Simulation summary

Crystal & Symmetry & Case & Method & Remark & Result \\
\hline
gaseous SnH3Cl & - & name: chlorotrihydridotin & ωB97M-V//ωB97X-D3(BJ) & - & weight of Cl-centered 3p orbitals in the vertical-ionization hole orbital 74 %; weight of H-centered 1s orbitals in the vertical-ionization hole orbital 21 %; rms radius of the orbital vacated by ionization without geometry relaxation 1.8 Å \\
reaction RuH2(PF3)4(g) + 3/2 [Al(CH3)2Cl]2(g) + 1/2 H2(g) → RuAl(s) + 2 Al(CH3)3(g) + 4 PF3(g) + 3 HCl(g) & - & - & CCSD(T) with measured sublimation enthalpies and rev-vdW-DF2's formation energy of the solid & - & change in enthalpy on reaction, ΔH, at 298 K 6.69 eV \\
gas-phase reaction Fe(iPr-amd)3 + H2O → Fe(OH)(iPr-amd)2 + HiPr-amd & - & iPr-amd: N,N'-diisopropylacetamidinato & ωB97M-V//PBE0-D3(BJ) & not checked against measurements; a ground state's spin is unsure & reaction enthalpy change, ΔH$_{rxn}$ (298 K) 22.5 kJ mol⁻¹; Gibbs free energy change of the reaction at 298 K and 1 bar -5 kJ mol⁻¹; Gibbs free energy change of the reaction at 500 K and 1 bar -23 kJ mol⁻¹; Gibbs free energy change of the reaction at 700 K and 1 bar -41 kJ mol⁻¹ \\
alpha-MoSi$_2$ & - & r2SCAN-relaxed structure & r2SCAN + Boltzmann transport with a constant mean free path & this method missed its lab check; the bands' parts of the mean Hall coefficient nearly cancel, so unequal scattering could change even its sign & 295 K ordinary Hall coeff. (low field, B along a, − for electrons, + for holes) -15.3 ×10⁻¹⁰ m³/C; R$_H$ (ordinary, B → 0, B ∥ c, T = 295 K, negative if electron-like) 46.5 ×10⁻¹⁰ m³/C; direction-averaged ordinary low-field Hall coefficient R$_H$ at 295 K (negative for electrons) 5.31 ×10⁻¹⁰ m³/C \\
stack of SiO2 on relaxed Si0.25Ge0.75(001) & - & the stack's interface 2 & TASK & one small model of the interface; the alloy is an ordered stand-in; the same calculation in HSE06 missed its lab check & valence band discontinuity, E$_v$(Si$_{0.25}$Ge$_{0.75}$) − E$_v$(amorphous SiO$_2$) 4.14 eV; CB offset for electrons in Si$_{0.25}$Ge$_{0.75}$ at the barrier of amorphous SiO$_2$, E$_C$(a-SiO$_2$) − E$_C$(Si$_{0.25}$Ge$_{0.75}$) 3.54 eV \\
a 6-atom Al cluster on bare TiN(111), ending in Ti & - & lowest form found, unreacted with the surface & RPBE & the same calculation in r2SCAN+rVV10 missed its lab check; a larger cell may hold a lower, longer shape; the program warned about an electronic state; the slab's magnetism may be an artefact & cluster binding energy per atom vs. separated adatoms on the surface (positive = bound) 0.58 eV; E_(N−1) + E$_1$ − E$_N$ (adsorbed clusters and isolated adatom) 0.95 eV \\
the gas-phase dissociative electron attachment e⁻ + In(hmds) → In⁻ + hmds & - & hmds: bis(trimethylsilyl)amido & PBE0-D3(BJ)//ωB97X-D3(BJ) & not checked against measurements; an atom's spin-orbit lowering may be too small & thermodynamic threshold energy at 0 K 3.02 eV \\
Co at the fcc Cu Σ13(320)[001] STGB & - & substituted for Cu, areal solute concentration 1.45 atoms/nm² & PBEsol + Landauer transport & the same calculation in r2SCAN missed its lab check on pure metals' clean boundaries; the solute hardly binds there; the solute's site lies off the boundary plane; the functionals differ widely on the added resistance; what a magnetic solute adds depends strongly on the functional; may not be converged & additional specific resistance due to the solute 0.115 fΩ m²; resistance–area product (RA) 0.231 fΩ m²; mean electron reflectance 21.2 %; Landauer conductance per unit area 0.9182 ×10¹⁵ S/m² \\
wurtzite AlN & - & Hg$_{Al}$, spin-polarized, total moment 2 μB at charge state +1 and 1 μB at charge state 0 & HISS + one-dimensional multiphonon theory with HSE06 coupling & from an extrapolated curve; other routes probably dominate; such values missed their lab check badly, and real capture can be far faster & σ$_p$ (direct multiphonon, 300 K, q = 0) 1.8e-17 cm² \\
CaCu2Si2 & I4/mmm & r2SCAN structure & r2SCAN + Boltzmann transport with a constant mean free path & this method missed its lab check & 295 K ordinary Hall coeff. (low field, B along a, − for electrons, + for holes) 1.05 ×10⁻¹⁰ m³/C; R$_H$ (ordinary, B → 0, B ∥ c, T = 295 K, negative if electron-like) -0.073 ×10⁻¹⁰ m³/C; direction-averaged ordinary low-field Hall coefficient R$_H$ at 295 K (negative for electrons) 0.676 ×10⁻¹⁰ m³/C \\
amorphous In-Ga oxide (In:Ga = 1:2) & - & In atom (bonded to 5 O; 3.90 Å from the defect) at an O vacancy (charge +2; the missing O was bonded to 1 In and 2 Ga; nearest metals In at 1.9 Å, Ga at 2.0 Å, Ga at 2.1 Å, In at 3.3 Å and In at 3.4 Å) & r2SCAN & not checked against measurements; a learned potential made the glass; includes a lasting rearrangement of the glass; without the cell's charged background, about 0.2 eV higher per unit of positive charge; with the core hole its sign may differ & In 1s BE shift (initial state only) vs. mean In BE of the defect-free film -0.07 eV; initial-state ΔBE(In 1s) vs. the same atom without the defect 0.04 eV \\
amorphous Al$_2$O$_3$ with 7.2 F/nm² & - & reaction Al(NMe2)2* + F* → Al vacancy + AlF(NMe2)2(g) at a top Al atom (originally bonded to 2 O and 2 F), 1.11 nm² surface cell & HSE06-D3(BJ)//r2SCAN+rVV10 & not checked against measurements; a state may be metastable; one patch of a glass that a learned potential made; the surface is metastable, as it has a lower form & etch product desorption energy 3.09 eV \\